Computed values

We ran hybrid DFT (HSE06) on Li23N8H (P3m1) and found that its formation enthalpy is -0.38 eV/atom.

When BiMo₂O₆ (C2/c) is calculated with DFT (r2SCAN), the bulk modulus is 132 GPa.

We ran r²SCAN+rVV10 on TiNbSi₄ (F222) and found that its modulus of rigidity is 133 GPa and its E is 316 GPa.

We ran r²SCAN+rVV10 on K₂Ba₅F₁₂ (P1) and found that its formation enthalpy is -3.88 eV/atom.

We ran DFT (r2SCAN) on Cu5Zn4Si (I4/mmm) and found that its volume per atom is 12.7 Å^3/atom.

We ran DFT (r2SCAN) on AcB3O6 (C2/c) and found that its bulk modulus is 122 GPa.

We ran r²SCANh on a neutral vacancy on the nitrogen sublattice in BeThN₂ (P2₁) and found that its total magnetic moment difference (cell with one vacancy minus perfect cell) is 1 μ_B.

When PbMg₄Zn₁₄Sn₃Te₂O₃₂ (C2) is calculated with hybrid DFT (HSE06), the formation enthalpy is -1.64 eV/atom.

When LaOI (lanthanum oxyiodide) (P4/nmm) is calculated with PBEsol's bands and phonons, by Fröhlich's formula, the larger of the electron and hole Fröhlich coupling constants is 3.0.

We ran r²SCAN+U on Cu2Ta4O11 (C2/c) and found that its volume per atom is 12.3 Å^3/atom.

We ran r²SCAN+rVV10 on GdAs₂₃Te₁₂Se₂₄ (Cm) and found that its calculated density is 5.57 g/cm3, its decomposition energy ΔE_d (compound minus competing phases) is 12 meV atom⁻¹ and its E_coh is 2.99 eV/atom.

We ran DFT (r2SCAN) on Ag₂₃CuS₈Br₈(011) surface (Cm) and found that its surface energy σ is 0.21 J/m^2.